Formula  Space group  Theory  Calculated minimum direct energy gap [eV]
ordered MgS₀.₅Te₀.₅  No. 122  r²SCAN0  4.414